Calculated properties

Calculations on monoclinic C8H8Cl4 (space group P21/c) with r²SCAN+D3(BJ) yield a direction-averaged hole mass mh (harmonic mean) of 1.770 m₀.
With r²SCAN+rVV10+SOC, we obtain for monoclinic CCl3F3Si (space group C2/m) (remark: doubtful) a direction-averaged hole mass mh (harmonic mean) of 2.566 m₀.
With vdW-DF-cx, we obtain for LaFCl2 (space group R3m) a direction-averaged hole mass mh (harmonic mean) of 1.099 m₀.
With r²SCAN+D3(BJ), we obtain for triclinic C10H15N3S8 (space group P1) (remark: doubtful) a direction-averaged hole mass mh (harmonic mean) of 7.295 m₀.
With DFT-PBEsol, we obtain for monoclinic BaSrLaTaO6 (space group Cm) (uniaxial [001] strain of +3%) (remark: doubtful) a direction-averaged hole mass mh (harmonic mean) of 2.818 m₀.
With DFT-PBEsol, we obtain for tetragonal LaYTa2O8 (space group I-4) (remark: doubtful) a direction-averaged hole mass mh (harmonic mean) of 1.895 m₀.
Calculations on triclinic PbH3F2NOS (space group P-1) (0.5 GPa) with HSE06+D3 (remark: doubtful) yield a direction-averaged hole mass mh (harmonic mean) of 2.501 m₀.
Calculations on monoclinic C6H8N2O2Se (space group P21/c) with rVV10 (remark: doubtful) yield a direction-averaged hole mass mh (harmonic mean) of 4.197 m₀.
With DFT-PBEsol, we obtain for rhombohedral Hf3Si3N8 (space group R3) a direction-averaged hole mass mh (harmonic mean) of 1.510 m₀.
With DFT (LDA), we obtain for trigonal Ca3SeTe2 (space group P-3m1) a direction-averaged hole mass mh (harmonic mean) of 0.338 m₀, a shear modulus (VRH average) of 31.84 GPa, a VRH-averaged elastic modulus E of 78.27 GPa, an elastic tensor component C11 of 87.75 GPa and an elastic tensor component C12 of 24.57 GPa.
Calculations on triclinic MgAuF5 (space group P-1) with DFT-PBEsol (remark: doubtful) yield a direction-averaged hole mass mh (harmonic mean) of 2.974 m₀.
With hybrid DFT (HSE06), we obtain for rhombohedral CsSrCaO6Cl (space group R3) (remark: doubtful) a direction-averaged hole mass mh (harmonic mean) of 5.636 m₀.
Calculations on monoclinic C2Cl6Se (space group P21/m) (3 GPa) with rev-vdW-DF2 (remark: doubtful) yield a direction-averaged hole mass mh (harmonic mean) of 1.215 m₀.
With r²SCAN+rVV10, we obtain for CH8N4O4Te (space group P-1) a direction-averaged hole mass mh (harmonic mean) of 2.509 m₀.
With rev-vdW-DF2, we obtain for orthorhombic SNF3 (space group Pnma) (4 GPa) a direction-averaged hole mass mh (harmonic mean) of 2.094 m₀.
With DFT-PBEsol, we obtain for orthorhombic LaCu2BiO2S2 (space group Cmm2) (remark: doubtful) a direction-averaged hole mass mh (harmonic mean) of 1.435 m₀.
Calculations on triclinic C10H14O4Pt (space group P-1) (4 GPa) with r²SCAN+D3(BJ) (remark: doubtful) yield a direction-averaged hole mass mh (harmonic mean) of 1.472 m₀.
With DFT (LDA), we obtain for monoclinic CaV2O6 (space group C2/m) (-1.5% [010] uniaxial strain, lateral dimensions fixed) a direction-averaged hole mass mh (harmonic mean) of 3.052 m₀.
With r²SCAN+D4, we obtain for monoclinic C4S6 (space group P21/c) (6 GPa) a direction-averaged hole mass mh (harmonic mean) of 0.796 m₀.
Calculations on rhombohedral K2CdSnCl6 (space group R3) (lattice parameters set to K2CdSnBr6 values) with HLE16 yield a direction-averaged hole mass mh (harmonic mean) of 2.110 m₀.
With DFT-PBEsol, we obtain for tetragonal MnMoO4 (space group P4/nbm) (remark: not the ground state; doubtful: the gap is so narrow that the bands may be inverted) a direction-averaged hole mass mh (harmonic mean) of 0.676 m₀.
With vdW-DF-C09, we obtain for orthorhombic V2O5 (space group Pmmn) a direction-averaged hole mass mh (harmonic mean) of 1.975 m₀.
With hybrid DFT (HSE06), we obtain for tetragonal Cs2GeCl5Br (space group I4mm) (uniaxial [001] strain of -1.5%) (remark: doubtful) a direction-averaged hole mass mh (harmonic mean) of 1.687 m₀.
Calculations on hexagonal KRbLa2O4 (space group P-6m2) with DFT (r2SCAN) yield a direction-averaged hole mass mh (harmonic mean) of 1.743 m₀, a shear modulus (VRH average) of 34.15 GPa, a VRH-averaged elastic modulus E of 88.30 GPa, an elastic tensor component C11 of 159.1 GPa and an elastic tensor component C12 of 58.84 GPa.
With rVV10, we obtain for triclinic C30H36Br2N2O4 (space group P-1) (1 GPa) (remark: doubtful: the cell isn't fully relaxed) a direction-averaged hole mass mh (harmonic mean) of 2.132 m₀.
Calculations on rhombohedral Mg3ZnSTe3 (space group R3m) with DFT-PBEsol yield a direction-averaged hole mass mh (harmonic mean) of 0.390 m₀, a shear modulus (VRH average) of 14.88 GPa, a VRH-averaged elastic modulus E of 40.06 GPa, an elastic tensor component C11 of 68.03 GPa and an elastic tensor component C12 of 36.27 GPa.
Calculations on trigonal ZnO (space group P3m1) with r²SCAN+D3(BJ) yield a direction-averaged hole mass mh (harmonic mean) of 0.575 m₀. When ZnO (P63mc) is measured, the hole mass is 0.59 m_e (overall value).
With DFT (LDA), we obtain for CO (space group Pnma) (remark: doubtful) a direction-averaged hole mass mh (harmonic mean) of 5.253 m₀.
With DFT (r2SCAN), we obtain for trigonal Cu2GaAlO4 (space group P-3m1) ((0001) in-plane biaxial strain of +1.6%) (remark: doubtful: two programs disagree under PBEsol) a direction-averaged hole mass mh (harmonic mean) of 3.852 m₀.
Calculations on orthorhombic F (space group Fmmm) with r²SCAN+rVV10 (remark: doubtful) yield a direction-averaged hole mass mh (harmonic mean) of 4.327 m₀.
Calculations on orthorhombic SrSnO3 (space group Imma) ((100) in-plane biaxial strain of -2%) with DFT (r2SCAN) (remark: doubtful) yield a direction-averaged hole mass mh (harmonic mean) of 1.641 m₀.
Calculations on Sr3AsClBr2 (space group P4/mmm) (-1% biaxial strain in the (001) plane) with TASK yield a direction-averaged hole mass mh (harmonic mean) of 0.503 m₀.